First-principles data

Calculations on GaIn₂ScO₆ in R3 with DFT (PBE) yield a calculated Eg^dir of 2.414 eV.
Calculations on CuLi₂NaO₂ in I4mm (-3% (001) biaxial strain) with TASK yield a calculated Eg^dir of 3.774 eV.
Calculations on S in P3₁21 with DFT (PBE) yield a calculated Eg^dir of 2.617 eV.
Calculations on YAl4GaN6 in P3m1 with DFT (PBE) yield a calculated Eg^dir of 2.671 eV.